First-principles data

compound; space group; case; theory; remark; E_vac − EF [eV]
InSn2; -; (001) film, about 7 Å thick, with Sb for the outermost Sn; PBEsol; -; 4.55
La2Pt3NiIn2; P3m1; (11-20) surface, 9.1 Å film; optB88-vdW; -; 3.41
(110) AgIn₅ surface; P4/mmm; 6.9 Å film; rMS-RPBEl; -; 3.91
HfZrTi2N4; P4mm; (110) surface, 8.8 Å film; r²SCAN; -; 2.19
PtSe₆Ta₂; C2/m; 2D sheet, 1 layer; HSE06+D3(BJ); doubtful; 5.14
RuAgCu2; -; (11-20) film, about 8 Å thick, with Mg for the outermost Ag; LDA; doubtful; 3.84
(010) Nb₂Sn₃ surface; Cmce; 10.1 Å film; HSE06; -; 4.88
(110) Heusler Ni₂SnZr surface; -; 8.8 Å film; LDA; -; 3.99
(100) CuMg₄Pt surface; I422; 9.6 Å film; optB88-vdW; -; 3.55
In₅Nb₂; -; (100) thin film, about 10 Å thick, with Ga for the outermost In; PBEsol; -; 4.22
Mg5Zr4; -; (101) film, about 8 Å thick ({103} on the underlying tetragonal axes); HSE12s; doubtful: this k-mesh is coarse for a metal; 3.65
(100) GeSc₅Te₅ surface; C2/m; 6.0 Å film; LDA; -; 4.27